Q: What does RPBE give for lead diffusion along the Σ5 (310)[001] symmetric tilt grain boundary in fcc rhodium (remark: the same calculation in r2SCAN missed its lab check; may depend on the cell's width)?
A: The migration barrier of the Pb interstitial or interstitialcy (along [1-30]) is 1.41 eV.